Simulation summary

With rev-vdW-DF2//r2SCAN+rVV10, we obtain for the reaction [C5H7O2]* + MoOF4 → F* + [C5H7O2]MoOF3 at a full inhibitor layer of acetylacetone (enol) (bound by Hacac + NH2* → C5H7O2* + NH3; 3.4 per nm²) on NH2/NH-terminated amorphous Si3N4 (4.3 NH2/nm², 4.3 NH/nm²) (1.16 nm² cell) (remark: not checked against measurements; its edge-sharing tetrahedra may be unusually reactive; one patch of a glass that a learned potential made; the slab has a lower form) a ΔE‡ relative to the separated reactants of 2.10 eV, an activation barrier from the adsorbed state of 3.22 eV, a reaction energy from the separated reactants to the adsorbed products of -0.50 eV and an overall reaction energy, separated reactants to separated products of -0.74 eV.
With r2SCAN+rVV10, we obtain for the reaction O-H* + MoO2Cl2 → O-MoO2Cl* + HCl at a full inhibitor layer of 2,2,6,6-tetramethyl-3,5-heptanedione (enol) (bound by Hthd + OH* → C11H19O2* + H2O; 1.4 per nm²) on amorphous SiO2 with 4.1 OH per nm² (1.45 nm² cell) (remark: one patch of a glass that a learned potential made; the reference layer relaxed to a lower form; the slab has a lower form) a H–Cl distance between the reacting atoms in the transition state of 1.53 Å, a Mo–O distance between the reacting atoms in the transition state of 2.02 Å, an O–H distance between the reacting atoms in the transition state of 1.24 Å and a Mo–Cl distance between the reacting atoms in the transition state of 2.94 Å.
With a collision-limit estimate on CCSD(T)//PBE0-D3(BJ), we obtain for the gas-phase reaction ZrCl3(NH2) → ZrCl2(NH2) + Cl (remark: not checked against measurements) an upper-limit estimate of log10(k∞ / s⁻¹) at T = 200 °C of -36.3, an upper-limit estimate of log10(k∞ / s⁻¹) at T = 300 °C of -27.2 and an upper-limit estimate of log10(k∞ / s⁻¹) at T = 400 °C of -20.7.
Calculations on a wurtzite-phase AlN(0001) layer between two platinum (111) contacts held at the same potential (16 cation planes thick, fcc Pt strained to fit the film, abrupt single-domain model) with RPBE on r2SCAN+rVV10 geometries (remark: the same calculation in HSE06 missed its lab check; an electrode reconstructed) yield an electron Schottky barrier height with polarization pointing away from the interface of 3.04 eV, a conduction-band offset from the electrode Fermi level (P toward the interface) of 3.03 eV, a hole Schottky barrier height with polarization pointing away from the interface of 1.30 eV and a Schottky barrier for holes ΦBp (P toward the contact) of 1.31 eV.
Calculations on the dissociative attachment process e + CrCl2 → Cl + CrCl⁻ in the gas phase with r2SCAN-D4//ωB97X-D3(BJ) (remark: not checked against measurements; a ground state's spin is unsure) yield a thermochemical threshold Eth(0 K) of 2.65 eV.
Calculations on interstitial hydrogen just below the palladium (111) surface (1.7 H atoms/nm², most stable site 2.15 to 4.3 Å deep) with r2SCAN+rVV10 on rescaled rev-vdW-DF2 geometries (remark: the same calculation in rev-vdW-DF2 missed its lab check on pure metals) yield an E_abs = E(host + H) − E(host) − ½ E(H2, gas) of -0.10 eV and an energy difference ΔE with respect to H at the surface adsorption site of 0.60 eV.
With HSE06, we obtain for B on C's site next to a vacancy of C in C (Fd-3m) (in its lowest form at each charge) (remark: it may have changed its form) a charge transition level ε(+1/0) relative to the VBM at -2% biaxial strain in the (001) plane, most favorable defect orientation of 0.603 eV.
Calculations on the reaction Al* + 3 F* + 2 HBr(g) → Al vacancy + AlFBr2(g) + 2 HF(g) at a top Al atom (originally bonded to 3 O and 3 F) on fluorinated α-Al2O3(0001) with 15.3 F/nm² (1.37 nm² cell) with RPBE//r2SCAN+rVV10 (remark: r2SCAN+rVV10 missed its lab check on which materials etch) yield an energy change of the overall reaction per etched atom of 2.84 eV.
Calculations on Ca5Pt2 (C2/c) (r2SCAN structure, axes b < c < a) with r2SCAN with spin–orbit coupling yield an average carrier speed at the Fermi level of 3.57 ×10⁵ m/s.
Calculations on a Mg–H defect pair (Mg_Ga–H_i) in gallium(III) nitride (charge 0, atom: N with 3 Ga at 1.91 to 1.92 Å and 1 Mg at 2.02 Å, 2.0 Å from the defect) with PBEsol ΔSCF on r2SCAN geometries (remark: such values missed their lab check) yield a ΔEB(N 1s) relative to the perfect crystal of -0.59 eV.
Calculations on complex of one oxygen vacancy and 2 fluorine atoms near the a-HfO2/a-In2O3 interface (0.6 Å into the amorphous In2O3 from interface 1) with HSE06 (remark: one site in one model; a lower structure may be missing; not checked against measurements) yield an E_reaction (passivation, F2 reservoir) at EF = E_midgap of amorphous In2O3, negative for exothermic of -4.84 eV and a passivation reaction energy (negative if exothermic) from 2 HF, releasing H2, Fermi level at mid-gap of amorphous In2O3 of 0.97 eV.
Calculations on CH2CNH adsorbed on Rh(111) with r2SCAN+rVV10//rev-vdW-DF2 (remark: the same calculation in rev-vdW-DF2 missed its lab check on binding energies; the slab's lower magnetic state isn't used) yield a harmonic Gibbs free energy of adsorption at 10 Pa and 200 °C of -1.29 eV, a harmonic Gibbs free energy of adsorption at 10 Pa and 300 °C of -1.00 eV and a harmonic Gibbs free energy of adsorption at 10 Pa and 400 °C of -0.72 eV.
Calculations on a Zn atom (bonded to 5 O; to 6 O without the defect; 3.79 Å from the defect) at an O vacancy (charge +2; the missing O was bonded to 2 Ga and 1 Zn; nearest metals Zn at 1.6 Å, Ga at 2.3 Å, Ga at 2.3 Å, Ga at 2.6 Å and Ga at 3.2 Å) in amorphous InGaZnO4 with r²SCAN (remark: such values missed their lab check; a learned potential made the glass; the sign means little, as η is near 1) yield a ⁶⁷Zn NMR quadrupolar coupling parameter C_Q of 17.8 MHz and a quadrupolar asymmetry parameter ηQ of 0.97.
With r2SCAN on r2SCAN+rVV10 geometries, we obtain for substitutional Ca_Pb at the 180° domain boundary on (100) in tetragonal PbTiO3 (with a and b clamped to SrTiO3, charge 0, defect at (0, 0, 0) of the non-polar parent's cell, one defect per 65 Å² of wall) (remark: not checked against measurements) a defect–wall interaction energy, with attraction counted as positive of -0.002 eV and a magnitude of the defect energy difference between the two domains of 0.001 eV.
With LDA, we obtain for wurtzite AlN with Yb on 8.33% of the cation sites (stress-free, one quasi-random Al44Yb4N48 cell) (remark: not checked against measurements) a lattice parameter a of 3.143 Å and a lattice parameter c of 4.977 Å.
With LAK + Landauer transport, we obtain for the Σ43 (335)[1-10] symmetric tilt grain boundary in CsCl-type RhAl (remark: the same calculation in r2SCAN missed its lab check on pure metals' clean boundaries) a specific resistance of 2.84 fΩ m², a mean probability of electron backscattering at the interface of 53.7 % and a G/A (Landauer) of 0.1893 ×10¹⁵ S/m².